{"compound": "amorphous InGaZnO4", "system": "Zn atom (bonded to 4 O; 2.95 Å from the defect) at interstitial H (charge -1; as H on metal; nearest metals Zn at 1.7 Å, Ga at 1.8 Å, Zn at 2.7 Å, Ga at 2.9 Å and Zn at 3.0 Å)", "method": "LAK on r²SCAN geometries", "remark": "such values missed their lab check; a learned potential made the glass; usually not the lowest form at this charge", "C_Q (e²qQ/h) of ⁶⁷Zn [MHz]": -20.9}